DFT results

r2SCAN meta-GGA predicts that antifluorite diiridium phosphide has a L* (CIELAB colour) of 65, a colour parameter a* of -1, a CIELAB b* of -13 and a CIELAB chroma of 13.